Computed values

Q: What does r2SCAN give for NaTa₃O₈ (space group Ibam)?
A: The modulus of elasticity in shear is 88 GPa and the Young's modulus of elasticity is 232 GPa.

Q: What does HSE06 give for Al₂V₄O₉ (space group P3̄c1)?
A: The calculated direct band gap is 2.22 eV.

Q: What does an optimally tuned hybrid (PBE-based, with a spin-orbit correction) give for antifluorite Mg2Ge (space group Fm-3m)?
A: The min. direct gap minus Eg (optimally tuned hybrid DFT) is 1.15 eV.

Task: estimate the r2SCAN+rVV10 result for As₂TeS₂ (space group R3̄m).
Answer: total magnetic moment per atom 0.00 Bohr magnetons per atom

Task: estimate the r2SCAN result for GaAl₃O₆ (space group R3̄).
Answer: total magnetic moment per atom 0.00 Bohr magnetons per atom

Task: estimate the G0W0 from r2SCAN result for Ca₃Bi₂Te₆ (space group R3̄m).
Answer: G0W0 Fermi surface complexity factor for holes 0.9, minimum directional hole effective mass (G₀W₀) 1.14 m₀, G0W0 hole effective mass along the heaviest direction 7.82 m₀, assured Nv*K* for holes from single-shot GW 0.9 and assured m*_DOS,h (G₀W₀) 1.46 m₀

Q: What does PBEsol give for fcc gallium?
A: The volumetric mass density is 6.54 g/cm³, the energy above the lowest-energy combination of other phases is 18 meV/atom and the total density of states (TDOS) at EF is 0.41 per eV per atom.
Measurements on Ga (face-centred orthorhombic, Cmce) find a density of 5.91 g/cm³ (293 K).

Q: What does an index that was given by hand give for Li₅InSn (space group R3m) (gap: HSE06) (remark: with an index that was given by hand)?
A: The two-pitch best-focus delta of the mask is 9.8 nm, the film thickness required to reach an optical density of 3 at 193 nm is 63 nm, the contrast of the reticle's dense line/space pattern is 94.2 %, the real part of the film's complex refractive index at 193 nm is 1.30 and the optical constant k of the film at 193 nm is 1.76.